ordered MgS0.5Se0.5 in No. 160, (11-20)-oriented surface, 10.3 Å film | PBE | surface formation energy: 0.48 J/m²